First-principles data

Compound; System; Method; Remark; Result
NH* on Pt(111); slab cell with a surface area of 1.29 nm²; rev-vdW-DF2; -; "work function Φ at 7.0 nm⁻² 3.26 eV; mean net charge per adsorbate from Bader analysis, coverage 7.0 per nm² -0.47 e; work function Φ at 14.8 nm⁻² 2.32 eV; mean net charge per adsorbate from Bader analysis, coverage 14.8 per nm² -0.54 e"
polar orthorhombic (Pca21) Hf0.5Zr0.5O2 with Gd on 12.5% of the cation sites and Nb on 12.5% of the cation sites; unstressed, one Hf12Zr12Gd4Nb4O64 SQS, uniform polarization inversion, polar → tetragonal → reversed polar; r2SCAN+rVV10; "this method missed its lab check; real films switch at far lower fields"; "intrinsic coercive field from max. dE/dP along the path, forward switching 7.2 MV/cm; backward-switching intrinsic E_c, from the steepest gradient of the energy–polarization path 9.1 MV/cm"
gaseous Mo(C2H4)(CO)⁺; sextet, cation of: carbonyl(ethylene)molybdenum; r2SCAN-D4//ωB97X-D3(BJ); a ground state's spin is unsure; electronic energy difference E(quartet) − E(sextet) -0.10 eV
amorphous InGaZnO4 (cooled at 270 K/ps); "O atom (bonded to 2 In, 1 Ga and 1 Zn; 3.82 Å from the defect) at interstitial H (charge -1; as a hydroxyl; nearest metals Ga at 2.5 Å, Ga at 2.6 Å, Zn at 2.6 Å, In at 2.7 Å and Ga at 2.8 Å)"; HSE06 on r2SCAN geometries; "such values missed their lab check; a learned potential made the glass; it may ionize in a larger cell; metals trap two of the electrons, and in HSE06 such forms are almost never as stable as charge +1; includes a lasting rearrangement of the glass"; ¹⁷O C_Q -2.57 MHz